r2SCAN meta-GGA run on elemental lithium (Li) (Im-3m, No. 229), biaxially strained by -1.6% in the (001) plane finished: ρλ perpendicular to the c-axis = 9.671 10⁻¹⁶ Ω m², ρλ product along [001] = 9.701 10⁻¹⁶ Ω m², strain energy per atom = -0.284 meV atom⁻¹, average of the two in-plane principal stresses (tension taken as positive) = 0.032 GPa
GGA-PBEsol run on WTiC2 (P-6m2), on the lattice of WMoC2 finished: ρλ perpendicular to the c-axis = 9.639 10⁻¹⁶ Ω m², ρλ product along [001] = 10.66 10⁻¹⁶ Ω m²